First-principles data

| Compound | Space group | System | Method | Calculated electronic band gap [eV] | lab value |
|---|---|---|---|---|---|
| bct Si | I4/mmm | at 2 GPa | TASK | 0.44 | Si (phase not stated) at ambient pressure: band gap = 1.12 eV (indirect, intrinsic) |
| trigonal ScInGaN3 | P3m1, #156 | pressure: 6 GPa | SCAN0 | 3.91 | - |
| rhombohedral La4Mg3Ga | R-3m, #166 | +1.5% [1-100] uniaxial strain | GGA-PBEsol | 0.00 | - |
| orthorhombic ZrPbO4 | Cmmm, #65 | in the unit cell of ZrSnO4 | RS-DDH | 3.26 | - |
| orthorhombic Sn2Se3S | Fmm2, #42 | - | r²SCAN | 0.00 | - |
| Ba2PbF6 | Immm | +1.6% biaxial strain in the (010) plane, other dimensions held | LDA (VWN) | 4.74 | - |
| monoclinic SrAsH | P21/m, #11 | - | DD-RSH-CAM | 1.45 | - |
| orthorhombic K3RbBr4 | Cmmm, #65 | in the unit cell of K3RbCl4 | DD-RSH-CAM | 7.97 | - |
| hexagonal TiAu5 | P-62m, #189 | in the unit cell of ScAu5 | HISS | 0.00 | - |
| tetragonal Zn3S2Te | I-4m2, #119 | -0.5% [001] uniaxial strain | LDA | 0.99 | - |
| trigonal ZrSn2S3Se3 | P3m1, #156 | +1.5% [11-20] uniaxial strain | GW (G₀W₀@r²SCAN) | 1.38 | - |
| trigonal LaScCu2O4 | P-3m1, #164 | - | HSE | 3.62 | - |
| monoclinic BaCu2SnS2Se2 | C2, #5 | - | HSE | 1.80 | BaCu2SnS2Se2 (P31): band gap = 1.63 eV |
| hexagonal ZrAgIn | P63/mmc, #194 | - | HSE | 0.00 | - |
| orthorhombic CaO3 | Aea2, #41 | - | PBE0 | 5.38 | - |
| rhombohedral Mg7CdO8 | R-3m, #166 | in the unit cell of Mg7ZnO8 | HSE | 4.39 | - |
| cubic BeHg3Te4 | P-43m, #215 | - | HISS+SOC | 0.95 | - |
| hexagonal Ba2Ga3Si | P-6m2, #187 | - | optPBE-vdW | 0.00 | - |
| tetragonal NaLaHfO4 | P4/nmm, #129 | - | evGW0@r²SCAN | 5.37 | - |
| Pb2ZnSSe2 | P-3m1 | on the lattice of Pb2SnSSe2 | HSE | 0.89 | - |
| tetragonal Mg4Au3Ga | P4/mmm, #123 | - | MS-B86bl | 0.00 | - |
| CaO2 | Cmcm | - | DD-r²SCANH | 6.32 | - |
| Ba2Mn2FeCoP4 | C222 | at 6 GPa | HLE17 | 0.00 | - |
| hexagonal BaBr2 | P-62m, #189 | -3% [1-100] uniaxial strain | QSGW | 6.67 | - |